DFT results

Within harmonic transition-state theory on rev-vdW-DF2, the reaction CH3OH* → CH2OH* + H* on Ru(10-15) precovered with 2.4 Me-amd per nm² (1.69 nm² cell, Me-amd: N,N'-dimethylacetamidinate) (remark: this method missed its lab check on clean surfaces' barriers; any barrier to entering the layer is left out) is found to have a log10 of the reactive sticking coefficient at 300 °C, neglecting site blocking by the layer of -2.7.